Calculated properties

compound & symmetry & system & functional & result \\
\hline
rhombohedral DyOF & - & - & derived from VASP (r2SCAN) and from harmonic phonons (PBEsol) & volumetric heat capacity at 298 K (PBEsol, harmonic approximation) 2.64 MJ/(m³·K) \\
Pd2IrTe4 & P2/m & - & r2SCAN+rVV10 & atomic volume 23.0 Å³/atom \\
LiCuSb2S4 & P21/m & - & DD-r2SCANH with spin-orbit coupling & offset of the lowest direct gap above the band gap computed with DD-r²SCANH 0.04 eV \\
PtGa & P213 & - & PBEsol & logarithmically averaged phonon energy ħω_log 11.9 meV; product λ⟨ω²⟩ of EPC constant and mean square phonon frequency 50 meV² \\
ScAc2YO6 & R3, rhombohedral & - & r2SCAN & atomic volume 15.0 Å³/atom \\
Zr2PH2 & P-3m1, trigonal & - & anisotropic Eliashberg theory in PBEsol & superconducting transition temperature from anisotropic Eliashberg theory 0.3 K \\
ZrOSCl6 & P-1 & - & the Bethe-Salpeter equation (on r2SCAN's bands) & Bethe-Salpeter binding energy Eb of the first singlet exciton 1.534 eV; E(first bright exciton) − E(S1) 71 meV; total oscillator strength f_tot of the first bright exciton 0.37 per nm³; oscillator strength f of the lowest-energy bright exciton, maximized over light polarization 1.1 per nm³; singlet–triplet energy gap ΔEST 899.8 meV \\
TiO(C2O4) & Imm2 & - & r2SCAN+D4 & lowest optical phonon frequency 171 cm⁻¹; maximum zone-center phonon frequency with LO-TO splitting 1793 cm⁻¹; combined spectral width of the hyperbolic regions 705 cm⁻¹; lowest polar phonon frequency 215 cm⁻¹ \\
Zn2CaP2 & P-3m1, trigonal & temperature: 300 & Boltzmann equation in PET-MAD, on a structure that the potential relaxed and DFT didn't & off-diagonal share of the lattice thermal conductivity at 300 K in an MLIP-based BTE calculation 2 %; 4ph share of the total scattering rate of heat-carrying phonons at 300 K (phonon BTE with an ML potential) 8 %; mean free path above which phonons carry half of the heat at 300 K (Boltzmann transport, machine-learned potential) 41.1 nm \\
PdCs3F5 & Cmcm, orthorhombic & - & r2SCAN+rVV10 & calculated E_gap 2.54 eV \\
MgLi9B9 & Cm, monoclinic & - & r2SCAN & E_f -0.20 eV per atom \\
In3FeO6 & Ia-3, cubic & - & r2SCAN+U & smallest principal value of the conduction-band effective mass tensor 0.27 m_0; m*e along the heaviest axis 0.27 m_0; m*_DOS,e 0.27 m_0; energy separation to the next conduction band at the CBM 0.62 eV; minimum CB to CB+1 separation ΔE_min around the CBM 0.53 eV; magnitude of the exchange splitting of the conduction band edge 0.00 eV \\